Computed values

Compound  Symmetry  Method  Theoretical E_gap [eV]
BiBa₃P  P2₁/c, No. 14  DFT-HSE06  1.11
Rb2TlZrOF5  I4mm  DFT-HSE06  5.24
C₂H₆NI₂  P-1, No. 2  DFT-HSE06  2.53
La₄NSe₂S  P2/m, No. 10  r2SCAN+rVV10  0.00
NpHO  R-3m  DFT-HSE06  1.86
NbIrZn2  F-43m  DFT-r2SCAN  0.29
Sn₂InMg  P4/mmm, No. 123  DFT-r2SCAN  0.00
C₂₁H₁₅F₂NO  P2₁, No. 4  DFT-HSE06  3.93
Bi₂PtRuZr₂  I-42d, No. 122  DFT-HSE06  1.18
PtNi₂S₆  C2/m, No. 12  DFT-HSE06  0.57
AuY₄S₂  Cmcm, No. 63  DFT-r2SCAN  0.00
Pd₃V  P6₃/mmc, No. 194  DFT-r2SCAN  0.00